orthorhombic ordered Sn0.2Ge0.8Se0.5S0.1Te0.4 in No. 38 / PBEsol (remark: doubtful: the cell and its end members may not have kept one structure) / excess enthalpy over a mechanical mixture of I4mm SnGe4Se3Te2 and I4mm SnGe4S3Te2 -3.899 meV per atom
orthorhombic ordered Sn0.2Ge0.8Se0.1S0.5Te0.4 in No. 38 / PBEsol (remark: doubtful: the cell and its end members may not have kept one structure) / excess enthalpy over a mechanical mixture of I4mm SnGe4Se3Te2 and I4mm SnGe4S3Te2 -0.571 meV per atom